DFT results

Task: estimate the HSE06 + one-dimensional multiphonon theory result for Mn at a substitutional site (MnGe) in diamond-cubic Ge [Fd-3m, #227] (net magnetization 4 μB (q = -1), 5 μB (q = -2)) (remark: from an extrapolated curve; other routes probably dominate; such values missed their lab check badly, and real capture can be far faster).
Answer: direct multiphonon capture cross-section at 300 K (hole capture at charge -2) 1.7e-21 cm², direct multiphonon capture cross-section at 450 K (hole capture at charge -2) 2.7e-19 cm², direct multiphonon capture coefficient at 300 K (hole capture at charge -2) 3.2e-14 cm³/s and activation energy of the capture cross-section near 300 K (hole capture at charge -2) 0.35 eV